According to rigid-ion Morse (force field), the (100) surface of Ca2SnO4 (Pbam) (8.6 Å film) has a specific surface energy of 1.70 J m⁻².
At the optB88-vdW level, monoclinic ZrNbNiSi2 (100) (No. 12) (t_film = 8.7 Å) (remark: doubtful: it includes the strain energy of another functional's geometry) shows a specific surface energy of 2.67 J m⁻².
At the GAM level, hexagonal ordered Hf0.5Zr0.5N (11-20) (No. 194) (t_film = 7.9 Å) (remark: doubtful: it includes the strain energy of another functional's geometry) shows a specific surface energy of 2.35 J m⁻².
According to r2SCAN meta-GGA, vacancy-ordered double perovskite Rb2ZrCl6 (111) (t_film = 11.7 Å) has a specific surface energy of 0.08 J m⁻².
At the DFT (PBEsol) level, rhombohedral Sr2AuN (11-20) (No. 166) (t_film = 5.7 Å) shows a specific surface energy of 0.82 J m⁻².
According to rev-vdW-DF2, tetragonal Y5Pd4In (101) (No. 123) (t_film = 10.3 Å) (remark: doubtful: it includes the strain energy of another functional's geometry) has a specific surface energy of 1.58 J m⁻².
At the DFT (PBEsol) level, tetragonal Hf2ZrNbN4 (100) (No. 119) (t_film = 4.5 Å) shows a specific surface energy of 1.57 J m⁻².
According to DFT (PBEsol), tetragonal U2Pd2In (100) (No. 127) (t_film = 7.5 Å) has a specific surface energy of 1.52 J m⁻².
At the DFT (PBEsol) level, the (100) surface of NiCu3 (I4/mmm) (7.1 Å film) shows a specific surface energy of 2.08 J m⁻².
According to HSE06 hybrid DFT, tetragonal CrPd8 (100) (No. 139) (t_film = 8.2 Å) (remark: not the ground state; doubtful: it includes the strain energy of another functional's geometry) has a specific surface energy of 1.55 J m⁻².
According to r2SCAN+SOC, tetragonal ZrPS (100) (No. 129) (t_film = 5.3 Å) has a specific surface energy of 1.18 J m⁻².
According to r2SCAN+D3(BJ), monoclinic Ir2O2F3 (110) (No. 15) (t_film = 8.7 Å) has a specific surface energy of 1.91 J m⁻².
According to PET-OMat-S (machine-learned potential), the (010) surface of Zr2Ta2MoC5 (Imm2) (9.0 Å film) has a specific surface energy of 1.20 J m⁻².
At the PET-OMat-S (machine-learned potential) level, tetragonal Y4AgIn (110) (No. 123) (t_film = 10.0 Å) shows a specific surface energy of 0.81 J m⁻².
At the HSE06 hybrid DFT level, the (001) surface of AuAl (P4/nmm) (5.3 Å film) (remark: doubtful: it includes the strain energy of another functional's geometry) shows a specific surface energy of 0.86 J m⁻².
At the PET-OMat-S (machine-learned potential) level, monoclinic TaMo2Si6 (100) (No. 12) (t_film = 5.9 Å) shows a specific surface energy of 2.29 J m⁻².